Computed values

[r2SCAN] Ca27HgC27Se8 [P-6m2], (11-20) surface: specific surface energy = 0.82 J m-2
[r2SCAN] (001)-oriented RbIr₄GaAl₂Si surface [No. 129]: work function = 1.90 eV